Calculated properties

When monoclinic K5Bi4 [C2/m] is calculated with r2SCAN+rVV10, the formation energy is -0.48 eV atom⁻¹.

Experimentally, TeCl4 (C2/c) has a formation enthalpy of -0.6766 eV/atom (298 K). We ran r2SCAN+rVV10 on orthorhombic tellurium tetrachloride (TeCl4) [Fdd2] and found that its formation energy is -0.79 eV atom⁻¹.

When TaW2Al8 [C2/m] is calculated with r²SCAN, the formation energy is -0.23 eV atom⁻¹.

We ran r2SCAN+rVV10 on LiPtBi [F-43m] and found that its formation energy is -0.43 eV atom⁻¹.